CuFe2O4 (R3m, #160)
functional: r2SCAN+U
maximum local moment m_max: 3.95 μ_B
J_s: 0.94 T
absolute DOS spin polarization at E_F: 100 %
ferromagnetic stabilization energy relative to the lowest competing magnetic order: -98 meV per magnetic atom
measured: CuFe2O4 (tetragonal spinel, I41/amd): saturation magnetisation = 0.17 T (298 K, slow cooled)

kesterite Cu2ZnGeS4 (I-4)
functional: PBE
magnetization M: 0.00 μ_B/atom

BaCuVSe4 (P4/n)
functional: r2SCAN+rVV10
ρ_calc: 5.32 g/cm³
decomposition energy (negative if stable): 6 meV/atom
energy of cohesion: 4.31 eV per atom

Cs2Mg2FeTe4 (Ibam, #72)
functional: PBE
maximum local moment m_max: 3.21 μ_B
J_s: 0.00 T
ferromagnetic stabilization energy relative to the lowest competing magnetic order: -7 meV per magnetic atom

Ba2LuCuO4 (P4/mmm)
functional: r²SCAN
ρ_calc: 6.49 g/cm³
energy of cohesion: 5.70 eV per atom

CsSnBrCl2 (P4/mmm, #123)
functional: r²SCAN
high-frequency dielectric constant ε_∞ (r2SCAN): 5.73

Ba2CuOsO6 (I4/mmm, #139)
functional: r²SCAN
ρ_calc: 7.78 g/cm³
decomposition energy (negative if stable): 10 meV/atom
energy of cohesion: 5.26 eV per atom
N(E_F): 0.60 per eV per atom

TlBeF3 (P21/m)
functional: HSE06
calculated band-gap energy: 4.86 eV

VO2 (Pnma, #62)
functional: PBE
ρ_calc: 3.48 g/cm³
decomposition energy (negative if stable): 162 meV/atom
energy of cohesion: 6.08 eV per atom
N(E_F): 0.34 per eV per atom
measured: density = 4 g/cm³ (paramontroseite, orthorhombic); VO2 (P21/c): cohesive energy = 5.96 eV per atom (heats of formation)

ZnBe2N2 (P-3m1, #164)
functional: HSE06
calculated band-gap energy: 1.94 eV

LiSrGaAs2 (P3m1)
functional: r²SCAN
formation energy per atom: -0.91 eV per atom

Ba2ThO4 (Pbam, #55)
functional: r²SCAN
formation energy per atom: -3.40 eV per atom

LiF (Fm-3m), gap: HSE06
functional: the Bethe-Salpeter equation (on r2SCAN's bands)
E_b^BSE (lowest singlet exciton): 2.348 eV
energy separation from S_1 to the first bright excitonic state: 0.000 meV
energy spacing from the lowest singlet exciton (S_1) to the first nondark one: 0.000 meV
total oscillator strength of the lowest bright exciton: 29.82 per nm³
oscillator strength f of the lowest-energy bright exciton, maximized over light polarization: 29.8 per nm³
energy of the lowest singlet exciton relative to the lowest triplet: 398.9 meV
measured: exciton binding energy = 1800 meV

Mg3Mn2TiO6 (C2)
functional: r2SCAN+U
maximum local moment m_max: 4.20 μ_B
J_s: 0.77 T
ferromagnetic stabilization energy relative to the lowest competing magnetic order: -140 meV per magnetic atom

ScCrSi2S6 (P2/c, #13)
functional: PBE
calculated band-gap energy: 1.23 eV

UMnC2 (Pnma, #62)
functional: PBE
calculated band-gap energy: 0.00 eV